{"compound": "C vacancy near the interface of a SiO2 layer on 4H-SiC(11-20)", "system": "at a depth of 0.7 Å in the 4H-SiC from interface 1, site bound to 4 Si", "method": "HSE06", "remark": "one site in one model; the defect moves or rebonds away from this site; includes a wider rearrangement of the stack; this method missed its lab check; includes rebonding", "ε_vert(-1 → 0) − E_VBM of 4H-SiC [eV]": 1.44, "ionic relaxation energy in charge state 0 after a vertical transition from charge state -1 [eV]": 1.44, "mass-weighted distortion ΔQ (0/-1) [amu^½ Å]": 10.5}